Calculated properties

## Ba2SrBr6 in P-62m
AM05 results
me*: 0.52 m_0

## monoclinic O3 Pb1 Sr1 in C2/m
EV93 results
⟨ε∞⟩: 4.675
long-wavelength index of refraction (isotropic average): 2.162

## NiAs-type PdTe, +2.4% uniaxial strain parallel to [1-100]
r2SCAN+rVV10 results
remark: doubtful
mean magnitude of the group velocity on the Fermi surface: 5.777 10⁵ m/s

## triclinic ordered Ba1.5Sr0.5N2Cl in P1
HSE06 hybrid DFT results
remark: doubtful: a missing or small moment may come from starting with too little spin, or none
D(E) averaged from about 0.4 eV below to about 0.4 eV above EF: 0.158 states/eV per atom

## monoclinic ordered Al0.5Ga1.5Se2Te in Cm
GGA-PBEsol results
lowest zone-center optical phonon frequency (negative if imaginary): 37.99 cm⁻¹

## tetragonal Ba1 Ga2 Ge1 Mn1 in P4/mmm, -1.2% (100) biaxial strain
GGA-PBEsol results
remark: without LO-TO splitting
highest Γ-point phonon frequency: 375 cm⁻¹

## rhombohedral Ba1 O8 S2 Zn1 in R-3
r2SCAN meta-GGA results
lowest zone-center optical phonon frequency (negative if imaginary): 92.50 cm⁻¹
⟨ε∞⟩: 2.825
long-wavelength index of refraction (isotropic average): 1.681
birefringence (ne − no): -0.025

## monoclinic S2 Si3 Te1 Y6 in C2/m
MACE-MPA-0 (machine-learned potential) results
ΔHf: -1.3 eV atom⁻¹